First-principles data

- Si DB (3 N back-bonds) with P on the Si site, Si$_3$N$_4$ on polar GaN, near-interface, 5.1 Å inside the a-Si$_3$N$_4$ layer, measured from interface 2 with the N-face (000-1) of GaN: HSE (remark: one site in one model; not checked against measurements) passivation reaction energy (negative if exothermic) exchanging atoms with black P and Si (Fermi level at mid-gap of GaN) -0.22 eV
- P_Si at a Si dangling bond with two Si and one O back-bonds near the Si(001)/HfSiO$_4$ interface, d = 0.7 Å into Si, interface 1: upper Si(001)/HfSiO$_4$: HISS (remark: one site in one model; not checked against measurements) passivation reaction energy (negative if exothermic) exchanging atoms with black P and Si (Fermi level at mid-gap of Si) -0.52 eV